First-principles data

rVV10 predicts that Tl₂H₂I₃Br (Fmm2, #42) has a mixing enthalpy with respect to I4/mcm TlHBr₂ and I4/mcm TlHI₂ of 3.553 meV/atom.